Simulation summary

Compound	Symmetry	Case	Functional	Average lattice thermal conductivity at 300 K from the Boltzmann transport equation with a machine-learned potential [W/m-K]	κ<sub>ph</sub> at 300 K along the most thermally conductive direction, from the BTE using a machine learning potential (MLP) [W/m-K]	MLIP-BTE phonon thermal conductivity at 300 K, minimised over all directions [W/m-K]	κ<sub>L</sub>,max/κ<sub>L</sub>,min at 300 K (MLIP, BTE)	Mean lattice contribution to the thermal conductivity at 300 K with all elements monoisotopic (Boltzmann equation, machine-learnt potential) [W/m-K]	Average fractional linewidth Γ/ω at T = 300 K from the phonon BTE with an ML potential [%]
yttrium scandium boride (YScB<sub>4</sub>)	#191	temperature: 300	Boltzmann equation in PET-MAD, on a structure that the potential relaxed and DFT didn't	47.93	51.14	41.50	1.23	53.80	0.40